monoclinic NaLa(SeO3)2 in P2_1/c by r²SCAN → nearest-neighbour bond length d(Se–O) 1.69 Å, nearest-neighbour bond length d(Na–O) 2.30 Å, nearest-neighbour bond length d(La–O) 2.47 Å
CuCrS2 in P3m1 by r²SCAN + spin-orbit coupling → magnetocrystalline anisotropy K -0.28 MJ/m³, magnetocrystalline anisotropy energy -0.12 meV per magnetic atom
ZnNiCrO4 in Imma by HSE06 → theoretical energy band gap 0.16 eV
monoclinic Ag2SbPS4 in Cm by r²SCAN → stiffness coefficient c44 0.5 GPa, stiffness coefficient c55 10.1 GPa, stiffness coefficient c66 13.3 GPa, stiffness coefficient c15 5.6 GPa, stiffness coefficient c25 1.2 GPa, stiffness coefficient c35 -4.1 GPa
tetragonal La2Au3Zn4Ga in P-4m2 by r²SCAN → reflectivity at 450 nm 48 %, reflectivity at 550 nm 59 %, reflectivity at 633 nm 63 %, reflectivity at 650 nm 63 %
Y2Ni3B6 in Cmmm by r²SCAN → mean Bader atomic volume of yttrium 12.7 Å³, mean Bader atomic volume of nickel 11.5 Å³, mean Bader atomic volume of boron 9.2 Å³
Rb3CePu2O9 in Cm by r²SCAN+U → theoretical energy band gap 1.35 eV
orthorhombic Sr3Au4 in Immm by r²SCAN → atomic volume 28.1 A^3/atom
tetragonal CuIn5Se4S4 in P-42m by HSE06 → theoretical lowest direct bandgap 1.36 eV, theoretical band gap with SOC 1.36 eV; vs measured: CuIn5Se4S4 (phase not stated): band gap 1.3 eV (film, spray pyrolysis)
orthorhombic V3W3Al2 in Pmm2 by r²SCAN → stiffness coefficient c11 399 GPa, stiffness coefficient c12 127 GPa, stiffness coefficient c13 129 GPa, stiffness coefficient c22 409 GPa, stiffness coefficient c23 125 GPa, stiffness coefficient c33 396 GPa
rock-salt AgCl in Fm-3m by r²SCAN → bulk modulus B 50 GPa; vs measured: bulk modulus 44 GPa
tetragonal NiCu3 in I4/mmm by r²SCAN → electron occupation of the 3d subshell per nickel atom 9.0, centroid of the occupied Ni 3d PDOS (EF = 0) -1.32 eV, electron occupation of the 3d subshell per copper atom 9.8, centroid of the occupied Cu 3d PDOS (EF = 0) -2.94 eV
tetragonal Y2NiIrB2N2 in P-4m2 by r²SCAN → reflectivity at 450 nm 33 %, reflectivity at 550 nm 36 %, reflectivity at 633 nm 42 %, reflectivity at 650 nm 42 %
Sc2GeSe in R-3m by r²SCAN → bulk modulus B 80 GPa
tetragonal Sr8P5H in I-4 by r²SCAN+rVV10 → VB1–VB2 splitting 0.00 eV
WMnPt14 in P4/mmm by r²SCAN → theoretical band gap with SOC 0.00 eV
hexagonal LiFeAlH6 in P6_3 by r²SCAN → atomic volume 7.8 A^3/atom
Pd5AlP in P4/mmm by r²SCAN → plasma frequency 3.34 eV, rms Fermi velocity ⟨v_F²⟩^(1/2) 6.98 ×10⁵ m/s, interconnect figure of merit ρλ 32.6 ×10⁻¹⁶ Ω m², minimum plasma frequency 3.12 eV, highest plasma frequency ωp in any direction 3.74 eV, ρλ along the most favorable axis 25.3 ×10⁻¹⁶ Ω m²
K2NbI8 in C2/m by r²SCAN+rVV10 → E_f -0.80 eV atom⁻¹
monoclinic Ag2CrO5 in C2/c by HSE06 → theoretical energy band gap 0.80 eV
tetragonal CaRuRhGe2 in I-4m2 by r²SCAN → CIELAB lightness L* 73, CIELAB a* (+ red, − green) 4, CIELAB yellow-blue coordinate b* 1, colour coordinate C* (CIELAB) 5
triclinic RuCl2F5 in P-1 by r²SCAN+rVV10 → atomic volume 17.2 A^3/atom
cubic EuAmZrTiO6 in F-43m by r²SCAN+U → imaginary part of the dielectric constant due to interband transitions at 3 eV 2.6, imaginary part of the dielectric constant due to interband transitions at 5 eV 4.4
orthorhombic Mo3B in Cmcm by r²SCAN → density of states at the Fermi energy 0.63 per eV per atom
orthorhombic Ca2In6Ga in Cmmm by r²SCAN → theoretical energy band gap 0.00 eV
orthorhombic Sr4Pd3Ag in Pmm2 by r²SCAN → imaginary part of the dielectric constant due to interband transitions at 0.5 eV 11, imaginary part of the dielectric constant due to interband transitions at 0.75 eV 20, imaginary part of the dielectric constant due to interband transitions at 1 eV 23, imaginary part of the dielectric constant due to interband transitions at 1.25 eV 19, imaginary part of the dielectric constant due to interband transitions at 1.5 eV 15, imaginary part of the dielectric constant due to interband transitions at 2 eV 13
monoclinic SnMoF5 in C2/c by r²SCAN+U → electron effective mass m* 0.87 m0
tetragonal YZn11 in I4_1/amd by r²SCAN → stiffness coefficient c11 177 GPa, stiffness coefficient c12 60.8 GPa, stiffness coefficient c13 51.1 GPa, stiffness coefficient c33 190 GPa, stiffness coefficient c44 49.6 GPa, stiffness coefficient c66 45.0 GPa
cubic Rb2UPuSe6 in Fm-3m by r²SCAN+rVV10 → E_f -1.37 eV atom⁻¹
monoclinic Tl2SrPaBr8 in P2/m by r²SCAN+rVV10 → electron effective mass m* 9.90 m0
hexagonal InTaS2 in P-6m2 by r²SCAN → stiffness coefficient c11 156 GPa, stiffness coefficient c12 46.0 GPa, stiffness coefficient c13 3.4 GPa, stiffness coefficient c33 116 GPa, stiffness coefficient c44 12.4 GPa
BaNi2As4 in Immm by r²SCAN → electron occupation of the 5p subshell per barium atom 6.0, centroid of the occupied Ba 5p PDOS (EF = 0) -14.10 eV, electron occupation of the 3d subshell per nickel atom 8.9, centroid of the occupied Ni 3d PDOS (EF = 0) -2.27 eV, electron occupation of the 4s subshell per arsenic atom 1.7, centroid of the occupied As 4s PDOS (EF = 0) -11.64 eV